Computed values

hafnon (HfSiO4), Mn_Hf center, net spin 5 μB at charge +2 and 4 μB at charge +1
functional: r2SCAN
remark: the spin is unsure; one charge would lose its carrier to a band; this method missed its lab check
trap level Et − Ev (2+/1+): -0.51 eV
trap depth Ec − Et (2+/1+): 6.50 eV

Si-I, nearest-neighbor C_i–Ge_Si pair, net spin 1 μB at charge +1 and 0 μB at charge 0
functional: HISS
remark: this method missed its lab check
trap level Et − Ev (1+/0): 0.51 eV
trap depth Ec − Et (1+/0): 0.91 eV

α-quartz SiO2, nearest-neighbor V_Si–Zr_Si pair, net spin 0 μB at charge 0 and 1 μB at charge -1
functional: HSE06
trap level Et − Ev (0/1-): 2.56 eV
trap depth Ec − Et (0/1-): 5.26 eV

orthorhombic Si2CN4 (Aea2), Ag_Si center
functional: G0W0@r2SCAN + r2SCAN relaxation energies
remark: less sure for a partly filled d or f shell; the host's gap may be too narrow; a doubtful quasiparticle; not converged with the cell's size; not checked against measurements
trap level Et − Ev (1+/1-): 2.14 eV

anatase TiO2 (I41/amd), Al on Ti's site, net spin 2 μB at charge +1 and 1 μB at charge 0
functional: HISS
remark: the same atoms are lower as another defect; the host itself traps this carrier about as well; this method missed its lab check
trap level Et − Ev (1+/0): 1.21 eV
trap depth Ec − Et (1+/0): 3.26 eV

C (Fd-3m), Co on C's site, net spin 0 μB at charge +1 and 1 μB at charge 0
functional: r2SCAN
remark: this method missed its lab check
trap level Et − Ev (1+/0): 1.61 eV
trap depth Ec − Et (1+/0): 2.75 eV

4H-SiC (P63mc), nearest-neighbor Cl_C–As_Si pair, on the hexagonal site of Si and the quasi-cubic site of C, net spin 1 μB at charge +3 and 0 μB at charge +2
functional: r2SCAN
remark: the pair isn't bound at some charges; this method missed its lab check
trap level Et − Ev (3+/2+): 0.50 eV
trap depth Ec − Et (3+/2+): 2.11 eV

cubic InAl3As4 (P-43m), W_i center, an ordered alloy
functional: DD-RSH-CAM
remark: a lower state may be missing; spin-orbit coupling matters here, and is left out; less sure for a partly filled d or f shell; this method missed its lab check
trap level Et − Ev (2+/1+): 0.68 eV
trap depth Ec − Et (2+/1+): 1.58 eV
trap level Et − Ev (1+/0): 1.18 eV
trap depth Ec − Et (1+/0): 1.07 eV